First-principles data

## tetragonal Ga9K2Cs (space group I-4m2)
r2SCAN meta-GGA results
heat of formation: -0.22 eV atom⁻¹

## La3NiPd2Sn3 (space group P-62m)
r2SCAN meta-GGA results
heat of formation: -0.89 eV atom⁻¹

## NaCaLaF6 (space group P3)
r2SCAN meta-GGA results
heat of formation: -4.07 eV atom⁻¹

## tetragonal Al4Cu4Sr (space group I4/m)
r2SCAN meta-GGA results
heat of formation: -0.25 eV atom⁻¹

## rhombohedral Mo4Ti (space group R-3m)
r2SCAN meta-GGA results
heat of formation: -0.14 eV atom⁻¹

## orthorhombic Ir2CeB2 (space group Fddd)
r2SCAN meta-GGA results
heat of formation: -0.83 eV atom⁻¹

## monoclinic Pt2Sr2Ge (space group C2/c)
r2SCAN meta-GGA results
heat of formation: -0.93 eV atom⁻¹

## orthorhombic MnNbHf (space group Imma)
r2SCAN meta-GGA results
heat of formation: -0.05 eV atom⁻¹

## monoclinic CoAgCsCl4 (space group P21/m)
r2SCAN+U+rVV10 results
heat of formation: -1.29 eV atom⁻¹

## SrS3O9 (space group P21)
r2SCAN meta-GGA results
heat of formation: -1.72 eV atom⁻¹

## triclinic Co8YCaBa2O14 (space group P1)
r2SCAN+U results
heat of formation: -1.94 eV atom⁻¹

## tetragonal Pt3RhY2Si4 (space group P-4m2)
r2SCAN meta-GGA results
heat of formation: -1.19 eV atom⁻¹

## monoclinic MnLi2GeSe4 (space group Pc)
r2SCAN meta-GGA results
heat of formation: -0.93 eV atom⁻¹

## monoclinic vanadium(II) phosphate (space group P21/c)
r2SCAN+U results
heat of formation: -2.44 eV atom⁻¹

## tetragonal HgTi (space group P4/mmm)
r2SCAN meta-GGA results
heat of formation: -0.12 eV atom⁻¹

## tetragonal Ga3Mn4V (space group P4/mmm)
r2SCAN meta-GGA results
heat of formation: -0.22 eV atom⁻¹

## Nb6VCu (space group I4/mmm)
r2SCAN meta-GGA results
heat of formation: 0.08 eV atom⁻¹

## monoclinic PuTh2N5 (space group C2/c)
r2SCAN meta-GGA results
heat of formation: -1.43 eV atom⁻¹

## cubic NdNaCs2Br6 (space group Fm-3m)
r2SCAN+rVV10 results
heat of formation: -2.08 eV atom⁻¹

## tetragonal Bi2CdCaCs2 (space group P-4m2)
r2SCAN+rVV10 results
heat of formation: -0.72 eV atom⁻¹

## tetragonal Pt6MnMg (space group P4/mmm)
r2SCAN meta-GGA results
heat of formation: -0.57 eV atom⁻¹

## monoclinic bismuth pyrotitanate (space group C2/m)
r2SCAN meta-GGA results
heat of formation: -2.39 eV atom⁻¹

## monoclinic InZn2Pd8 (space group C2/m)
r2SCAN meta-GGA results
heat of formation: -0.42 eV atom⁻¹

## tetragonal PdIrLaGe2 (space group P4/nmm)
r2SCAN meta-GGA results
heat of formation: -0.88 eV atom⁻¹